First-principles data

At the r2SCAN+rVV10 level, C36H20Fe4O12P2S2 in P-1 shows an E$_{form}$ of -0.3 eV atom⁻¹.

According to r2SCAN, Pd$_{2}$ZnIn in No. 123 has an E$_{form}$ of -0.6 eV atom⁻¹.

At the r2SCAN+U level, Na$_{3}$Fe(AsO$_{4}$)(BO$_{3}$) in No. 11 shows an E$_{form}$ of -2.0 eV atom⁻¹.

At the r2SCAN+U level, NH4NaNi3(P2O7)2·2H2O in C2/c shows an E$_{form}$ of -1.8 eV atom⁻¹.

At the r2SCAN level, La$_{4}$RuAu$_{3}$ in No. 6 shows an E$_{form}$ of -0.7 eV atom⁻¹.

According to r2SCAN, Sc$_{6}$Ga$_{2}$Al in No. 71 has an E$_{form}$ of -0.5 eV atom⁻¹.

According to r2SCAN, Sc3Pd12Cu in P4/mmm has an E$_{form}$ of -0.7 eV atom⁻¹.

According to r2SCAN, Mg$_{8}$Pd$_{2}$Pt in No. 12 has an E$_{form}$ of -0.5 eV atom⁻¹.